Simulation summary

1. Sc2Rh4ZnSn (space group R-3m): PET-OMat-S (machine-learned potential) incompressibility 151 GPa
2. Cd2Al2Se3Te2 (space group P-3m1), -1.5% biaxial strain in the (0001) plane: PBEsol+D3 calculated lowest direct band-gap energy E_dir 1.003 eV